Computed values

Compound	Symmetry	Functional	Static εr	measured
Sr3CaO4	Pm-3m	PBE0	34.9	-
orthorhombic Hg2MgSe2S	Cmc21, #36	r2SCAN+rVV10	14.1	-
tetragonal Au2BaO4	I41/a, #88	r2SCAN meta-GGA	10.1	-
monoclinic TbSeO3F	P21/m, #11	HSE06 hybrid DFT	7.4	-
trigonal GaSiO3	P-31m, #162	r2SCAN meta-GGA	7.8	-
orthorhombic UBaO4	Pbcm, #57	r2SCAN meta-GGA	15.2	-
scheelite VGdO4	-	r2SCAN, with HSE06's ε∞	15.8	-
tetragonal Hf3GeO8	I-42m, #121	HSE06 hybrid DFT	21.7	-
tetragonal Cu2SrO2	I41/amd, #141	r2SCAN meta-GGA	13.6	-
monoclinic Ga2Si2O7	P21/c, #14	r2SCAN meta-GGA	8.1	-
monoclinic In4La2Ba6O15	Cc, #9	r2SCAN meta-GGA	29.3	-
Ruddlesden-Popper CoNdSrO4	I4mm, #107	r2SCAN meta-GGA	17.7	-
triclinic Hf7SiO16	P1, #1	r2SCAN meta-GGA	19.5	-
tetragonal Ga2AgAsSe2	I-4m2, #119	r2SCAN+rVV10	12.0	-
rhombohedral Sc2C3N6	R-3c, #167	r2SCAN meta-GGA	11.2	-
monoclinic MgSr2TeO6	C2/m, #12	HSE06 hybrid DFT	15.1	-
orthorhombic La2S3	Pnma, #62	r2SCAN+rVV10	18.5	La2S3 (phase not stated): static permittivity 19.6 (at 1 kHz)
zircon-type YAsO4	I41/amd	r2SCAN meta-GGA	9.3	-
monoclinic Ti4Rb2O9	C2/m, #12	r2SCAN meta-GGA	18.6	-
rhombohedral ScY3O6	R-3, #148	r2SCAN meta-GGA	13.1	-